{"compound": "Na2SrHgP2", "space_group": "Pmc2_1", "method": "r²SCAN+rVV10", "modulus of rigidity [GPa]": 22, "E [GPa]": 57}
{"compound": "MnFeGaO4", "space_group": "Cm", "method": "r²SCAN+U", "cell volume per atom [Å³ per atom]": 10.9}
{"compound": "TiTaOs2", "space_group": "Fm-3m", "method": "GGA-PBE", "cell volume per atom [Å³ per atom]": 15.5}
{"compound": "AgCeNSe", "space_group": "P4/nmm", "method": "HSE06", "calculated bandgap energy [eV]": 1.58}
{"compound": "Li3Sc2Nb2C3", "space_group": "P-3m1", "method": "r²SCAN", "largest atomic magnetic moment [μ_B]": 0.11, "saturation magnetization [T]": 0.06, "absolute spin polarisation at the Fermi level [%]": 4}
{"compound": "PdCl3", "space_group": "C2/c", "system": "gap: HSE06, wavelength: 589, thickness: 500", "method": "r²SCAN+rVV10 with independent particles and HSE06's gap, at long wavelengths", "long-wavelength refractive index (IPA)": 3.54, "long-wavelength birefringence in the independent-particle approximation": 1.280}
{"compound": "CrF2", "space_group": "P42/mmc", "method": "r²SCAN+U", "magnetic moment per atom [μ_B/atom]": 0.00}
{"compound": "Tl5Nb2S4Cl9", "space_group": "Immm", "method": "r²SCAN+rVV10", "magnetic moment per atom [μ_B/atom]": 0.00}